According to PBEsol ΔSCF on r²SCAN+rVV10 geometries, a C atom (in CHO2; bonded to H and 2 O) of the adsorbed product of the step OH* + HCOOH → O2CH* + H2O on hydroxyl-terminated wurtzite ZnO(0001) with bridging OH at a surface density of 5.6 nm⁻² (surface coverage 0.92 nm⁻²) (remark: not checked against measurements; the slab has an unscreened polarization field; the product may have lower forms; less sure, as electrons probably drifted into a level that the hole pulls down) has a ΔE_b(C 1s) relative to the C site with bonds to H and 2 O in an isolated HCOOH molecule of -3.86 eV. At the HSE06 on r²SCAN geometries level, an O atom (of a hydroxyl; neighbours Zn at 1.96 Å (which has 4 O), Zn at 2.06 Å (4 O), In at 2.22 Å (6 O); H at 0.984 Å; 0.98 Å from the defect) at interstitial H (charge +1; as a hydroxyl; nearest metals Zn at 2.4 Å, Zn at 2.4 Å, In at 2.7 Å, In at 2.9 Å and Ga at 3.0 Å) in amorphous phase of In-Ga-Zn-O with 3:1:1 cation stoichiometry (remark: such values missed their lab check; a learned potential made the glass) shows a ¹⁷O C_Q of -4.91 MHz and an EFG tensor asymmetry of 0.41.